First-principles data

According to r²SCAN, the Au-Zn-Al compound Au₆ZnAl₂ [Fmmm, orthorhombic] has an average QTAIM charge of Au of -0.77 e, an average QTAIM charge of Zn of 0.64 e and an average QTAIM charge of Al of 2.00 e.

According to r2SCAN+rVV10, C17H19NO2 [P21] has an average QTAIM charge of C of 0.16 e, an average QTAIM charge of H of 0.05 e, an average QTAIM charge of O of -1.20 e and an average QTAIM charge of N of -1.36 e.

At the r2SCAN+U level, Ni₂HTeO₆ [P1, triclinic] shows an average QTAIM charge of Ni of 1.44 e, an average QTAIM charge of H of 0.63 e, an average QTAIM charge of Te of 3.37 e and an average QTAIM charge of O of -1.15 e.

At the r²SCAN level, Ni2PdCu6 [P-6m2] shows an average QTAIM charge of Ni of -0.05 e, an average QTAIM charge of Pd of -0.18 e and an average QTAIM charge of Cu of 0.05 e.

At the r²SCAN level, MnSc2Se4 [Fd-3m] shows an average QTAIM charge of Mn of 1.18 e, an average QTAIM charge of Sc of 1.82 e and an average QTAIM charge of Se of -1.21 e.

At the r2SCAN+rVV10 level, La₆Bi₂AsTe₃ [C2/m, monoclinic] shows an average QTAIM charge of La of 1.55 e, an average QTAIM charge of Bi of -1.61 e, an average QTAIM charge of As of -1.86 e and an average QTAIM charge of Te of -1.40 e.

According to r²SCAN, MnPd4Au3 [I4/mmm] has an average QTAIM charge of Mn of 1.03 e, an average QTAIM charge of Pd of -0.11 e and an average QTAIM charge of Au of -0.20 e.

At the r2SCAN+rVV10 level, ZnGaAlTe2Se2 [P1] shows an average QTAIM charge of Zn of 0.70 e, an average QTAIM charge of Ga of 0.89 e, an average QTAIM charge of Al of 2.11 e, an average QTAIM charge of Te of -0.81 e and an average QTAIM charge of Se of -1.04 e.

At the r²SCAN level, the Ti-Fe-Ga compound Ti₂FeGa₂ [I4₁/amd, tetragonal] shows an average QTAIM charge of Ti of 1.23 e, an average QTAIM charge of Fe of -1.02 e and an average QTAIM charge of Ga of -0.72 e.

At the r²SCAN level, Ca3Y3N5 [P-1] shows an average QTAIM charge of Ca of 1.41 e, an average QTAIM charge of Y of 1.89 e and an average QTAIM charge of N of -1.98 e.

At the r²SCAN level, the rubidium tin hydride RbSnH₃ [Pnma, orthorhombic] shows an average QTAIM charge of Rb of 0.83 e, an average QTAIM charge of Sn of 0.62 e and an average QTAIM charge of H of -0.48 e.

According to r2SCAN+U, K₃UGe₂O₈ [P3̄m1, trigonal] has an average QTAIM charge of K of 0.86 e, an average QTAIM charge of U of 2.90 e, an average QTAIM charge of Ge of 2.41 e and an average QTAIM charge of O of -1.29 e.

At the r²SCAN level, the Hf-Zr-Ti-Ag compound HfZrTiAg [P4mm, tetragonal] shows an average QTAIM charge of Hf of 0.16 e, an average QTAIM charge of Zr of 0.34 e, an average QTAIM charge of Ti of 0.54 e and an average QTAIM charge of Ag of -1.04 e.

At the r²SCAN level, IrZn2Si [P63/mmc] shows an average QTAIM charge of Ir of -2.23 e, an average QTAIM charge of Zn of 0.47 e and an average QTAIM charge of Si of 1.28 e.

According to r2SCAN+rVV10, the Ba-Pd-Bi compound Ba₂Pd₂Bi [C2/c, monoclinic] has an average QTAIM charge of Ba of 1.18 e, an average QTAIM charge of Pd of -0.82 e and an average QTAIM charge of Bi of -0.73 e.

According to r²SCAN, the Zr-Ir-Cu compound ZrIrCu [Cmcm, orthorhombic] has an average QTAIM charge of Zr of 1.72 e, an average QTAIM charge of Ir of -1.64 e and an average QTAIM charge of Cu of -0.09 e.

At the r2SCAN+rVV10 level, Mg₂Al₂Se₄S [P3̄m1, trigonal] shows an average QTAIM charge of Mg of 1.70 e, an average QTAIM charge of Al of 2.21 e, an average QTAIM charge of Se of -1.53 e and an average QTAIM charge of S of -1.69 e.

According to r2SCAN+rVV10, CsReH₂Br₈ [C2/m, monoclinic] has an average QTAIM charge of Cs of 0.87 e, an average QTAIM charge of Re of 1.57 e, an average QTAIM charge of H of 0.22 e and an average QTAIM charge of Br of -0.36 e.

At the r²SCAN level, LiGa(SeO₄)₂ [C2/m, monoclinic] shows an average QTAIM charge of Li of 0.92 e, an average QTAIM charge of Ga of 2.10 e, an average QTAIM charge of Se of 3.01 e and an average QTAIM charge of O of -1.13 e.

According to r²SCAN, La(SeO3)2 [C2/c] has an average QTAIM charge of La of 2.32 e, an average QTAIM charge of Se of 2.20 e and an average QTAIM charge of O of -1.12 e.

According to r²SCAN, the silver iridium oxide AgIrO₄ [P1̄, triclinic] has an average QTAIM charge of Ag of 1.10 e, an average QTAIM charge of Ir of 2.25 e and an average QTAIM charge of O of -0.84 e.

At the r²SCAN level, the Zr-Ga compound Zr₅Ga₃ [P6₃/mcm, hexagonal] shows an average QTAIM charge of Zr of 1.09 e and an average QTAIM charge of Ga of -1.82 e.

At the r2SCAN+U level, VP4O12 [C2/c] shows an average QTAIM charge of V of 2.34 e, an average QTAIM charge of P of 3.87 e and an average QTAIM charge of O of -1.48 e.

At the r2SCAN+U level, the barium nickel oxide BaNiO₂ [Cmcm, orthorhombic] shows an average QTAIM charge of Ba of 1.57 e, an average QTAIM charge of Ni of 0.86 e and an average QTAIM charge of O of -1.22 e.

At the r2SCAN+U+rVV10 level, K₂NiBr₂Cl₄ [I4/mmm, tetragonal] shows an average QTAIM charge of K of 0.87 e, an average QTAIM charge of Ni of 1.04 e, an average QTAIM charge of Br of -0.38 e and an average QTAIM charge of Cl of -0.51 e.

According to r²SCAN, SrGe(BO₃)₂ [R3̄, rhombohedral] has an average QTAIM charge of Sr of 1.69 e, an average QTAIM charge of Ge of 2.64 e, an average QTAIM charge of B of 2.42 e and an average QTAIM charge of O of -1.53 e.

At the r²SCAN level, Ba₂PN₃ [Cmcm, orthorhombic] shows an average QTAIM charge of Ba of 1.42 e, an average QTAIM charge of P of 3.43 e and an average QTAIM charge of N of -2.09 e.

At the r²SCAN level, YbAl₃CmO₇ [Cmm2, orthorhombic] shows an average QTAIM charge of Yb of 1.72 e, an average QTAIM charge of Al of 2.55 e, a mean net atomic charge of curium from Bader analysis of 2.15 e and an average QTAIM charge of O of -1.65 e.

According to r²SCAN, PbPdIO₆ [C2, monoclinic] has an average QTAIM charge of Pb of 1.59 e, an average QTAIM charge of Pd of 1.32 e, an average QTAIM charge of I of 3.52 e and an average QTAIM charge of O of -1.07 e.

According to r²SCAN, the strontium silver germanide SrAgGe [Imm2, orthorhombic] has an average QTAIM charge of Sr of 1.36 e, an average QTAIM charge of Ag of -0.56 e and an average QTAIM charge of Ge of -0.80 e.

According to r²SCAN, CsC₂AsH₆Se₂ [C2/c, monoclinic] has an average QTAIM charge of Cs of 0.83 e, an average QTAIM charge of C of -0.40 e, an average QTAIM charge of As of 1.06 e, an average QTAIM charge of H of 0.06 e and an average QTAIM charge of Se of -0.73 e.

According to r2SCAN+rVV10, C₁₀H₁₂Se₄ [P2₁/c, monoclinic] has an average QTAIM charge of C of -0.23 e, an average QTAIM charge of H of 0.05 e and an average QTAIM charge of Se of 0.42 e.